First-principles data

| Formula | Symmetry | Case | Method | Remark | Result |
|---|---|---|---|---|---|
| intermetallic Mn2Co3Pt4Ni3 | P2/m, no. 10 | biaxial ε∥ = +4.5%, (001) plane | MGGAC | - | density of states within about 0.4 eV of the Fermi energy 0.623 states/eV per atom; DOS spin polarization near EF -55.00 %; largest local spin magnetic moment μ_spin 3.776 μB |
| Zr2Ir3CuSi4 | P-4m2 | - | optPBE-vdW | - | atomic volume 16.0 Å^3/atom |
| intermetallic CdScPdNi | F-43m, no. 216 | - | WC | without LO-TO splitting | highest Γ-point phonon frequency 233 cm⁻¹ |
| Ba2Ag2ZnO2S2 | I4/mmm, no. 139 | - | GGA-PBEsol | - | elastic tensor component C13 50.93 GPa; elastic tensor component C33 89.62 GPa; elastic tensor component C44 42.69 GPa; Poisson's ratio (Voigt–Reuss–Hill average) 0.280; longitudinal wave speed cL in a polycrystal 4.436 km/s; transverse elastic wave velocity in the polycrystal 2.452 km/s |